Formula  Symmetry  Theory  net spin moment [μB per atom]
O9S3Sc2  No. 176  r²SCAN  0.0